[PET-OMat-S (machine-learned potential)] CoAg3 [Cmmm]: volume per atom = 16.3 A^3/atom
[PET-MAD-S 1.6 (machine-learned potential)] tetragonal Nb3Hf5C8 [No. 123], (100) biaxial strain, ε = +1.5%: volume per atom = 12.3 A^3/atom